First-principles data

| Formula | Functional | Shortest Al–Co bond length between adsorbate and surface [Å] | Shortest Al_ads–Al_surf distance [Å] | Intra-adsorbate Al–C bond length [Å] | Intra-adsorbate C–H bond length [Å] | C–C bond distance in the adsorbate [Å] |
|---|---|---|---|---|---|---|
| Al(C2H5)/CoAl(110) with mixed Al/Co termination | rev-vdW-DF2 | 2.37 | 2.77 | 1.97 | 1.10 | 1.54 |